Simulation summary

G0W0@ωB97X-D3(BJ)//ωB97X-D3(BJ) predicts that gaseous PtHMe(cod) (name: (1,5-cyclooctadiene)hydrido(methyl)platinum) (remark: not checked against measurements) has a binding energy of occupied level 1 counted down from the HOMO, degenerate levels counted once of 8.0 eV, a binding energy of occupied level 2 counted down from the HOMO, degenerate levels counted once of 8.9 eV, a binding energy of occupied level 3 counted down from the HOMO, degenerate levels counted once of 9.1 eV, a binding energy of occupied level 4 counted down from the HOMO, degenerate levels counted once of 9.2 eV, a binding energy of occupied level 5 counted down from the HOMO, degenerate levels counted once of 9.2 eV and a binding energy of occupied level 6 counted down from the HOMO, degenerate levels counted once of 11.4 eV.

G0W0@ωB97X-D3(BJ)//ωB97X-D3(BJ) predicts that gaseous Ti(SH)3 (name: tris(sulfanyl)titanium) (remark: not checked against measurements) has a binding energy of occupied level 1 counted down from the HOMO, degenerate levels counted once of 8.7 eV, a binding energy of occupied level 2 counted down from the HOMO, degenerate levels counted once of 10.2 eV, a binding energy of occupied level 3 counted down from the HOMO, degenerate levels counted once of 10.9 eV, a binding energy of occupied level 4 counted down from the HOMO, degenerate levels counted once of 11.7 eV, a binding energy of occupied level 5 counted down from the HOMO, degenerate levels counted once of 11.7 eV and a binding energy of occupied level 6 counted down from the HOMO, degenerate levels counted once of 14.1 eV.